When the gas-phase reaction YCl2(NCO) → YCl2 + NCO is calculated with PBE0-D3(BJ), the Y-N distance to the leaving ligand in the reactant is 2.123 Å, the total Wiberg-Mayer bond order to the leaving ligand is 0.77, the relaxed force constant of the bond that breaks is 247 N/m, the Bader charge on the leaving ligand in the reactant is -0.75 e and the electronic dissociation energy to unrelaxed fragments is 515 kJ/mol.

We ran PBE0-D3(BJ) on the gas-phase reaction YCl3(NCMe) → YCl3 + MeCN (NCMe: acetonitrile) and found that its Y-N distance to the leaving ligand in the reactant is 2.401 Å, its total Wiberg-Mayer bond order to the leaving ligand is 0.38, its relaxed force constant of the bond that breaks is 90 N/m, its Bader charge on the leaving ligand in the reactant is 0.06 e and its electronic dissociation energy to unrelaxed fragments is 137 kJ/mol.

When the gas-phase reaction Y(NEt2)3 → Y(NEt2)2 + NEt2 is calculated with PBE0-D3(BJ), the Y-N distance to the leaving ligand in the reactant is 2.173 Å, the total Wiberg-Mayer bond order to the leaving ligand is 0.83, the relaxed force constant of the bond that breaks is 200 N/m, the Bader charge on the leaving ligand in the reactant is -0.69 e and the electronic dissociation energy to unrelaxed fragments is 368 kJ/mol.

When the gas-phase reaction Y(NHtBu)3 → Y(NHtBu)2 + NHtBu is calculated with PBE0-D3(BJ), the Y-N distance to the leaving ligand in the reactant is 2.157 Å, the total Wiberg-Mayer bond order to the leaving ligand is 0.94, the relaxed force constant of the bond that breaks is 215 N/m, the Bader charge on the leaving ligand in the reactant is -0.70 e and the electronic dissociation energy to unrelaxed fragments is 382 kJ/mol.

We ran PBE0-D3(BJ) on the gas-phase reaction YCl3(py) → YCl3 + pyridine (py: pyridine) and found that its Y-N distance to the leaving ligand in the reactant is 2.395 Å, its total Wiberg-Mayer bond order to the leaving ligand is 0.41, its relaxed force constant of the bond that breaks is 105 N/m, its Bader charge on the leaving ligand in the reactant is 0.09 e and its electronic dissociation energy to unrelaxed fragments is 169 kJ/mol.

When the gas-phase reaction Y(NiPr2)3 → Y(NiPr2)2 + NiPr2 is calculated with PBE0-D3(BJ), the Y-N distance to the leaving ligand in the reactant is 2.190 Å, the total Wiberg-Mayer bond order to the leaving ligand is 0.79, the relaxed force constant of the bond that breaks is 192 N/m, the Bader charge on the leaving ligand in the reactant is -0.71 e and the electronic dissociation energy to unrelaxed fragments is 384 kJ/mol.